First-principles data

We ran DFT (r2SCAN) on Y_Al in Al7BN8 (space group Cm, #8) (an ordered alloy, on the 4b site with 4 N neighbours at a mean 1.90 Å) and found that its nearest-neighbour Y–N distance, charge state +3 is 2.14 angstrom, its Δr(Y) from the lattice site, q = +3 is 0.34 angstrom, its nearest-neighbour Y–N distance, charge state +2 is 2.14 angstrom, its Δr(Y) from the lattice site, q = +2 is 0.33 angstrom, its nearest-neighbour Y–N distance, charge state 0 is 2.13 angstrom and its Δr(Y) from the lattice site, q = 0 is 0.08 angstrom. When Y_Ta in anosovite-type tantalum(V) nitride (on the 4c site with 6 N neighbours at a mean 2.08 Å) is calculated with DD-RSH-CAM (remark: this charge state isn't settled), the nearest-neighbour Y–N distance, charge state +4 is 2.22 angstrom, the Δr(Y) from the lattice site, q = +4 is 2.35 angstrom, the nearest-neighbour Y–N distance, charge state +3 is 2.19 angstrom, the Δr(Y) from the lattice site, q = +3 is 0.18 angstrom, the nearest-neighbour Y–N distance, charge state +2 is 2.28 angstrom and the Δr(Y) from the lattice site, q = +2 is 0.26 angstrom. We ran hybrid DFT (HSE06) on Y_Al in InAl7N8 (space group Cm, #8) (an ordered alloy, on the 2a site with 4 N neighbours at a mean 1.91 Å) (remark: this charge state isn't settled) and found that its nearest-neighbour Y–N distance, charge state 0 is 2.16 angstrom and its Δr(Y) from the lattice site, q = 0 is 0.04 angstrom. We ran hybrid DFT (HSE06) on Y_Al in wurtzite aluminum nitride (space group P63mc, #186) (remark: this charge state isn't settled) and found that its nearest-neighbour Y–N distance, charge state 0 is 2.15 angstrom and its Δr(Y) from the lattice site, q = 0 is 0.06 angstrom. When Y on Si's site in beta-Si3N4 (space group P63/m) is calculated with DFT (r2SCAN), the nearest-neighbour Y–N distance, charge state 0 is 2.18 angstrom, the Δr(Y) from the lattice site, q = 0 is 2.12 angstrom, the nearest-neighbour Y–N distance, charge state -1 is 2.10 angstrom and the Δr(Y) from the lattice site, q = -1 is 0.19 angstrom. When Y_Al in ScAl7N8 (space group Cm, #8) (an ordered alloy, on the 2a site with 4 N neighbours at a mean 1.91 Å) is calculated with DD-RSH-CAM (remark: this charge state isn't settled), the nearest-neighbour Y–N distance, charge state +1 is 2.15 angstrom, the Δr(Y) from the lattice site, q = +1 is 0.13 angstrom, the nearest-neighbour Y–N distance, charge state 0 is 2.17 angstrom, the Δr(Y) from the lattice site, q = 0 is 0.06 angstrom, the nearest-neighbour Y–N distance, charge state -1 is 2.17 angstrom and the Δr(Y) from the lattice site, q = -1 is 0.19 angstrom.